Computed values

* low-density amorphous structure of InGaZnO4 at 5.24 grams per cubic centimetre, O atom (bonded to 1 Ga and 2 Zn; to 1 Ga and 3 Zn without the defect; 3.20 Å from the defect) at an O vacancy holding two H (charge 0; as two H on metals; the missing O was bonded to 2 Ga and 1 Zn; nearest metals Zn at 1.7 Å, Ga at 2.0 Å, Ga at 2.7 Å, Zn at 2.8 Å and Zn at 3.5 Å): HSE06 on r2SCAN geometries (remark: such values missed their lab check; a learned potential made the glass; includes a lasting rearrangement of the glass) ¹⁷O quadrupolar coupling constant C_Q 4.45 MHz